{"compound": "Li8GdCu", "space_group": "Pmma", "method": "DFT (r2SCAN)", "remark": "the magnetic order is undecided", "magnetic moment per atom [Bohr magnetons per atom]": 0.00}
{"compound": "MnNbO4", "space_group": "No. 109", "method": "r²SCAN+U", "density [g/cc]": 5.22, "energy above the convex hull of competing phases [meV atom⁻¹]": 20, "experiment": "MnNbO4 (rutile, P42/mnm): density 5.02 g/cm³ (293 K, pycnometry)"}
{"compound": "CrV2O5", "space_group": "Cc", "method": "r²SCAN+U", "calculated minimum direct band gap [eV]": 0.90}
{"compound": "Sr2NiCoO5", "space_group": "Ima2", "method": "r²SCAN+U", "density [g/cc]": 5.23, "DOS at the Fermi level [per eV per atom]": 0.23}
{"compound": "ScIr3B", "space_group": "No. 221", "method": "DFT (r2SCAN)", "bulk modulus B [GPa]": 257}
{"compound": "RaB2O3F2", "space_group": "P31m", "method": "hybrid DFT (HSE06)", "calculated minimum direct band gap [eV]": 8.29, "density [g/cc]": 5.98}
{"compound": "CoAs2O6", "space_group": "No. 162", "method": "r²SCAN+U", "V/N [A^3/atom]": 9.9}
{"compound": "LiCoSeS", "space_group": "No. 24", "method": "DFT (r2SCAN)", "maximum local magnetic moment [μB]": 2.11, "net magnetization [T]": 0.00, "absolute value of the spin polarization at EF [%]": 0.0, "E(lowest non-FM order) − E(FM) [meV per magnetic atom]": -118.1}